r2SCAN+rVV10 run on Ag2CdSnSe4 (space group I-4), (101) surface finished: surface energy σ = 0.42 J/m2
r2SCAN meta-GGA run on LiTa₃Os₄ (011̄5) (space group R3̄m, #166) finished: surface energy σ = 3.26 J/m2
r2SCAN meta-GGA run on Mg2Be17 (space group R-3m), (11-20) surface finished: surface energy σ = 1.71 J/m2
r2SCAN meta-GGA run on Hf₂TiAl (1 1 2) (space group I4/mmm, #139) finished: surface energy σ = 1.83 J/m2